We ran r2SCAN+rVV10 with HSE06 band edges on SrNb2O6 (011)/Ba2Bi2O5 (100) and found that its VBM of SrNb2O6 relative to Ba2Bi2O5 is -1.18 eV and its CBM of SrNb2O6 relative to Ba2Bi2O5 is 0.603 eV. We ran r2SCAN+rVV10 on SrO (100) covered by LaZn (100) and found that its shortest nearest-neighbor distance across the interface is 2.11 Å and its dipole-induced potential shift at the interface is 2.71 eV.